Simulation summary

With DFT-r2SCAN, we obtain for SrMgAl2 (Cmcm) a mean Bader basin volume (Sr) of 20.6 Å³, a mean Bader basin volume (Mg) of 9.8 Å³ and a mean Bader basin volume (Al) of 34.8 Å³.